Simulation summary

## CdFe2I2Br6 (P-3, No. 147)
r2SCAN+U+rVV10 results
average QTAIM charge of Cd: 1.11 e
average QTAIM charge of Fe: 1.32 e
average QTAIM charge of I: -0.29 e
average QTAIM charge of Br: -0.53 e

## Pb2VO2(SeO3)2Cl (P21, No. 4)
r2SCAN meta-GGA results
average QTAIM charge of Pb: 1.49 e
average QTAIM charge of V: 2.33 e
average QTAIM charge of Se: 2.05 e
average QTAIM charge of Cl: -0.70 e
average QTAIM charge of O: -1.09 e

## Ba2PbCeO6 (P21/c, No. 14)
r2SCAN meta-GGA results
average QTAIM charge of Ba: 1.59 e
average QTAIM charge of Pb: 2.10 e
average QTAIM charge of Ce: 2.31 e
average QTAIM charge of O: -1.27 e

## Sr3Ir4Al4 (I-43m, No. 217)
r2SCAN meta-GGA results
average QTAIM charge of Sr: 1.35 e
average QTAIM charge of Ir: -2.63 e
average QTAIM charge of Al: 1.61 e

## Li2Zr2Ni2GaAl (P-4m2, No. 115)
r2SCAN meta-GGA results
average QTAIM charge of Li: 0.81 e
average QTAIM charge of Zr: 1.30 e
average QTAIM charge of Ni: -1.91 e
average QTAIM charge of Ga: -0.80 e
average QTAIM charge of Al: 0.39 e

## NaCl2F8 (C2/c, No. 15)
r2SCAN meta-GGA results
average QTAIM charge of Na: 0.92 e
average QTAIM charge of Cl: 1.43 e
average QTAIM charge of F: -0.47 e

## C10H6O6 (C2/c, No. 15)
r2SCAN+rVV10 results
average QTAIM charge of C: 0.53 e
average QTAIM charge of H: 0.32 e
average QTAIM charge of O: -1.20 e

## ZnGeF4 (P-1)
r2SCAN+rVV10 results
average QTAIM charge of Zn: 1.53 e
average QTAIM charge of Ge: 1.52 e
average QTAIM charge of F: -0.76 e